Calculated properties

When interstitial W in wurtzite GaN in P63mc (charge +1, spin 1/2, about Cs symmetry, nucleus: W with 3 N at 1.81 to 2.16 Å and 4 Ga at 2.34 to 2.71 Å, part of the defect and with the most spin) is calculated with DD-PBE0 on HSE06 geometries (remark: transition-metal guests' couplings missed their lab check; much of the isotropic part may be the PAW potential's error; the PAW potential made test molecules' isotropic parts too large; the orbital term is left out, and may be large; the isotropic part lacks core polarization), the isotropic component of the ¹⁸³W hyperfine interaction is -36.7 MHz.